{"compound": "OsAl", "space_group": "Pm3̄m", "system": "Iᵢ migration, I on an Al site with the Al atom pushed out at rest, highest saddle for 3D diffusion, I coordinated by 3 Os and 6 Al, host Os displaced from lattice sites", "method": "DFT-r2SCAN", "shortest I-Os interatomic distance [Å]": 2.33, "shortest I-Al interatomic distance [Å]": 2.38, "I–vacancy distance (vacancy on the nearest ideal Os site) [Å]": 1.11, "I jump distance [Å]": 1.55}